Calculated properties

AsS2 [P2_1] | a photovoltaic cell's simulation (drift-diffusion, with HSE06's gap and AMSET on r²SCAN's bands) | η_cell under solar irradiation 12.0 % | FF (solar illumination) 79 % | Isc per watt of incident sunlight 120 mA/W | Voc under sunlight 1.27 V